{"compound": "orthorhombic ordered Zn₀.₂₅Cd₀.₇₅Te₀.₅Se₀.₅", "space_group": "Cmm2", "method": "LDA", "crystal density [g/cm³]": 5.965, "mean NN distance [Å]": 2.553, "length of lattice vector a [Å]": 8.609, "b-axis lattice constant [Å]": 8.672, "c lattice constant [Å]": 6.084, "average distance from Te to its 4 nearest neighbors [Å]": 2.708}